Simulation summary

the gas-phase dissociative ionization e⁻ + InMe3(PH3) → InMe2(PH3)⁺ + CH3 + 2 e⁻ was studied in CCSD(T)//ωB97X-D3(BJ) (remark: not checked against measurements), where its thermochemical threshold energy at 0 K equals 8.06 eV.
Sc-substituted wurtzite GaN (25% cation-site substitution) ((0001) film, +1% epitaxial strain, one Ga₃₆Sc₁₂N₄₈ SQS supercell) was studied in r²SCAN (remark: not checked against measurements), where its lattice constant a equals 3.306 Å and its lattice constant c equals 5.161 Å.
HCOOH adsorbed on amorphous SiO2 with 4.1 OH per nm² (1.45 nm² cell) was studied in optB88-vdW//r2SCAN+rVV10 (remark: not checked against measurements; one patch of a glass that a learned potential made; the slab has a lower form), where its molecular adsorption energy (negative if bound) equals -0.94 eV.
Within LAK on r2SCAN geometries, an O atom (bonded to 2 In and 1 Ga at 1.80 to 2.10 Å) in amorphous InGaZnO₄ (quenched, defect-free, sample ID 5) (remark: such values missed their lab check; a learned potential made the glass) is found to have a quadrupole coupling C_Q of ¹⁷O of 4.78 MHz.
Within PBE0-D3(BJ)//ωB97X-D3(BJ), the gas-phase dissociative ionization e⁻ + OMCTS → C8H23O4Si4⁺ (SMILES [CH2][Si]1(C)O[Si](C)(C)O[Si](C)(C)O[Si](C)(C)O1) (rearranged) + H + 2 e⁻ (parent molecule: octamethylcyclotetrasiloxane) (remark: not checked against measurements) is found to have a thermochemical threshold energy at 0 K of 9.40 eV.
the reaction cyclo[CH2CH2CH2CHCH]* → cyclo[CH2CH2CHCHCH]* + H* on Ru(10-15) was studied in optB88-vdW//rev-vdW-DF2 (remark: not checked against measurements), where its reaction energy (each species adsorbed separately) equals -0.47 eV.
N replacing P (NP) in indium monophosphide (InP) was studied in HSE06, where its only stable charge equals 0.00 e.
Within rev-vdW-DF2//r2SCAN+rVV10, the reaction [C4H10O3Si]H* + HfCl4 → [C4H10O3Si]HfCl3* + HCl at a full inhibitor layer of butyltrihydroxysilane (bound by Si(nBu)(OH)3 → SiC4H11O3* + ½ H2; 5.4 per nm²), less one molecule per cell, on W (110), bare (A = 1.48 nm² per cell) (remark: not checked against measurements; the reference layer relaxed to a lower form; the separated products may be too high) is found to have a reaction energy (from the separated reactants to the separated products) of 0.48 eV.
interstitial H near the interface of HfO2/SiO2 on Si(001) (6.5 Å into the Si from interface 1, the upper (001) face of Si against SiO2, bonded to 2 Si at charge +1, bonded to 1 Si at charge -1, Fermi level at the VBM of Si, against H2 molecules) was studied in HISS (remark: one site in one model; its depth differs with its charge; not checked against measurements), where its formation energy (charge +1) equals 0.67 eV.
A primary knock-on magnesium atom in cubic magnesium monoxide (MgO) (Fm3̄m, #225) ([-0.03 0.87 1] knock-on in a 184-atom cell at 0 K, 6-fold coordinated by O, launched 41° from the vector to a bonded neighbour, initial line of flight passing 0.2 Å from the Mg atom 3.0 Å ahead) was studied in r2SCAN molecular dynamics (remark: this method missed its lab check in oxides; may depend on the cell's size, as an interstitial ended nearer an image of its vacancy; from the kinematics of one head-on collision with a free atom), where its minimum Xe ion energy to give the threshold recoil (for any lasting damage) equals 70.9 eV and its minimum electron energy to give the threshold recoil (for any lasting damage) equals 316 keV.
La interstitial in a-Ga₂O₃ (E_F − E_VBM = E_g/2) was studied in r2SCAN+rVV10 on r2SCAN geometries (remark: not checked against measurements; a learned potential made the glass), where its most stable charge state equals 3 e.
A C atom (bonded to 3 H and N; one of 2 alike) of gaseous 1,1-dimethylhydrazine (Me2NNH2) (molecule in vacuo) was studied in RPBE ΔSCF on r2SCAN+rVV10 geometries, where its core-level C 1s binding energy (from the vacuum level, calibrated to one measured line) equals 291.22 eV and its core-level C 1s binding-energy shift (relative to C bonded to 4 H in gaseous CH4) equals 0.38 eV.